{"formula": "monoclinic HfO2", "case": "substitutional As on the Hf site (As(Hf)), N↑ − N↓ equivalent to 0 μB at q = +1 and 1 μB at q = 0", "xc": "r²SCAN", "remark": "one charge is never the lowest (negative U); the host also self-traps holes; such barriers missed their lab check, and real ones can be far lower", "classical capture barrier from the configuration-coordinate curves (hole capture at charge 0) [eV]": 0.01, "Marcus capture barrier (hole capture at charge 0) [eV]": 0.00}
{"formula": "beta-Si3N4", "sg": "P6_3/m", "case": "Rh interstitial defect (Rh(i)), N↑ − N↓ equivalent to 1 μB at q = 0 and 0 μB at q = -1", "xc": "HISS", "remark": "the carrier changes its orbital on the way; such barriers missed their lab check, and real ones can be far lower", "classical capture barrier from the configuration-coordinate curves (electron capture at charge 0) [eV]": 0.12, "Marcus capture barrier (electron capture at charge 0) [eV]": 0.09}